crystal & system & method & remark & core-level C 1s binding-energy shift (relative to C bonded to 2 H and 2 C in gaseous Mg(EtCp)2) [eV] & initial-state part of the C 1s shift (relative to C bonded to 2 H and 2 C in gaseous Mg(EtCp)2) [eV] & final-state (screening) part of the C 1s shift (relative to C bonded to 2 H and 2 C in gaseous Mg(EtCp)2) [eV] \\
\hline
α-cristobalite SiO2(101) with 4.9 single silanols per nm² & C atom (bonded to 2 H and 2 C; one of 2 alike) of intact adsorbed Mg(EtCp)2, coverage 0.61 per nm² & r2SCAN ΔSCF on r2SCAN+rVV10 geometries & not checked against measurements & -0.90 & -0.32 & -0.58 \\